First-principles data

1. Na3VS2Se2 (Cmm2): RS-DDH calculated band gap 4.5 eV